Computed values

MgZn2TeSe2 (No. 36) by DFT-HSE06 → calculated VBM–CBM gap 2.82 eV
Lu2MgAl4HfO12 (No. 6) by DFT-HSE06 → calculated VBM–CBM gap 6.94 eV
Li2VF6 (No. 148) by DFT-HSE06 → calculated VBM–CBM gap 3.29 eV
Ta12MoO33 (No. 5) by DFT-HSE06 → calculated VBM–CBM gap 3.81 eV
Tl2Ti2O7 (No. 227) by DFT-HSE06 → calculated VBM–CBM gap 0.63 eV
NaLiAl3SbTe4 (Amm2) by r²SCAN+rVV10 → calculated VBM–CBM gap 1.16 eV
Ca2YAu2O4Cl (P-3m1) by DFT-HSE06 → calculated VBM–CBM gap 3.75 eV
Ca2HfGeO6 (No. 14) by DFT-HSE06 → calculated VBM–CBM gap 6.28 eV
ThTe2 (P-3m1) by DFT-HSE06 → calculated VBM–CBM gap 1.97 eV
RbCuSc2O4 (No. 187) by DFT-HSE06 → calculated VBM–CBM gap 3.52 eV
NaIn5Se4S4 (F-43m) by r²SCAN+rVV10 → calculated VBM–CBM gap 0.14 eV
Cs4Na3CaSbTe3 (No. 11) by DFT-HSE06 → calculated VBM–CBM gap 2.39 eV
HfSn2O6 (No. 136) by DD-r²SCANH with spin-orbit coupling → calculated VBM–CBM gap 5.34 eV
Nd2Fe9Al8 (R-3m) by DFT-r2SCAN (remark: 4f levels left out) → calculated VBM–CBM gap 0.00 eV
beta-Hg2MoO4 by DFT-HSE06 → calculated VBM–CBM gap 2.73 eV
Tl2ZrO3 (No. 63) by HSEsol → calculated VBM–CBM gap 2.76 eV